DFT results

compound; system; method; remark; result
F diffusion toward the bulk at the Cu(111) surface; F coverage 2.0 atoms/nm², from the most stable surface site to the most stable subsurface site up to 2.15 Å deep; BEEF-vdW + harmonic transition-state theory on rescaled rev-vdW-DF2 geometries and vibrations; not checked against measurements; "base-10 logarithm of the rate constant in s⁻¹ at 200 °C -13.7; base-10 logarithm of the rate constant in s⁻¹ at 300 °C -9.1; base-10 logarithm of the rate constant in s⁻¹ at 400 °C -6.0"
surface reaction CH3CCH2* + O* ⟶ CH3CCH* + OH* on the W(110) slab; -; optB88-vdW//rev-vdW-DF2; "the same calculation in rev-vdW-DF2 missed its lab check; a lower path, on which other bonds change too, may exist"; activation barrier from reactants adsorbed at infinite separation 1.34 eV
AlN(10-10), with one OH on each top Al and one H on each top N, after adsorbing 8.6 HCl per nm²; removal of one surface atom as AlCl3(g), 0.93 nm² cell; RPBE//r2SCAN+rVV10; "not checked against measurements; a rebuilt layer, which a real surface needn't reach; an upper bound; the starting surface has a lower form"; minimum removal energy over the sites sampled, any ligands coming from the surface 1.03 eV
[Fe(C6H6O7)(H2O)4]⁺ in aqueous solution; "octahedral, sextet, ligand bound by 1 alcohol O and 1 carboxyl O, protonated at carboxyl O ×2; ligand, in any protonation state: citrate"; B3LYP-D4/C-PCM with no outer waters; -; "oxygen–hydrogen bond length for the most positive hydrogen 0.972 angstrom; zero-point energy 605.0 kJ/mol; Fe coordination number 6"
amorphous Al2O3 with 7.2 OH per 100 Å² of surface; reaction O-H* + SiMe2(nOct)(NMe2) → O-SiMe2(nOct)* + HNMe2 (SiMe2(nOct)(NMe2) = (dimethylamino)dimethyl(octyl)silane), cell footprint 2.22 nm²; rev-vdW-DF2//r2SCAN+rVV10; "not checked against measurements; one patch of a glass that a learned potential made; the slab has a lower form"; "reaction energy from the separated reactants to the adsorbed products -1.42 eV; ΔE, separated reactants → separated products -0.96 eV; E(separated products) − E(separated reactants), with the surface annealed -1.16 eV; E_des of the gaseous product 0.46 eV"
formation of RuF4 and HF from RuF5 and a free H atom via gas-phase abstraction; -; CCSD(T)//ωB97X-D3(BJ); the same calculation in ωB97M-V missed its lab check on transition metals' reaction enthalpies; 298 K reaction enthalpy -334.6 kJ/mol
gaseous Ga(NMe3)⁺; singlet, cation of: (trimethylamine)gallium; ωB97X-D3(BJ); -; zero-point vibrational energy (ZPVE) 3.345 eV
Ti 5-atom cluster on α-cristobalite SiO2(101) with 4.9 F per square nanometre; -; r2SCAN+rVV10; "this method missed its lab check; reactions weren't searched for, so a lower one may exist"; relative energy of the surface-bond-cleaving geometry versus the lowest-lying intact geometry -3.37 eV